monoclinic La4N2S3 [C2/c], -3% [010] uniaxial strain | PBEsol | energy relative to the unstrained cell 7.511 meV/atom | uniaxial stress, positive in tension -3.293 GPa
InAl4NAs4 [R3m] | LAK (remark: doubtful: it includes the strain energy of another functional's geometry) | formation energy -0.50 eV per atom
Mo4GeC2Sb [P-6m2] | HSE03 | density of states within about 0.2 eV of the Fermi level 0.439 states/eV per atom
hexagonal Ga5CuZr3 [P-62m] | r²SCAN | resistivity from phonons at 300 K (in the basal plane) 111.6 μΩ cm | resistivity from phonons at 300 K (along c) 123.5 μΩ cm | electron-phonon coupling constant λ 1.048 | electrons' mean free path at 300 K 1.628 nm
BaO [P63/mmc] | HSE06 | volume 24.7 Å³ per atom
orthorhombic Zn3Se2Te [Pmm2] | r²SCAN (remark: doubtful) | mean lattice thermal conductivity at 300 K 11.22 W/(m K) | mean lattice thermal conductivity at 300 K with a single isotope of each element 11.65 W/(m K)
tetragonal Ga2ZnPdCa [I-4m2] | PBEsol | formation energy -0.53 eV per atom
tetragonal AlZnCuPd [P4mm] | r²SCAN | formation energy -0.47 eV per atom